According to hybrid DFT (HSE06), an O atom (bonded to 2 Si at 1.64 to 1.68 Å with an angle of 126°; 2.7 Å from the defect's centre; 1.8 Å into the amorphous SiO2 from the SiO2/HfO2 interface nearest the channel's lower face) at an O vacancy (charge 0; 1.3 Å into the amorphous SiO2 from the Si/SiO2 interface at the channel's lower face) in a stack of HfO2-on-SiO2 dielectric stack on the (001) surface of silicon (remark: one small model of the interface) has a q_IAO(O) in the ground state of -0.89 e. According to hybrid DFT (HSE06), an O atom (bonded to 1 H at 0.97 Å and 2 Si at 1.75 to 1.86 Å; bonded to the added H; 1.0 Å into the amorphous SiO2 from the interface) at interstitial H (charge +1; 1.2 Å into the amorphous SiO2 from the interface) in a stack of SiO2 layer on the (111) surface of silicon (remark: one small model of the interface; a lower structure may be missing) has a q_IAO(O) in the ground state of -0.74 e.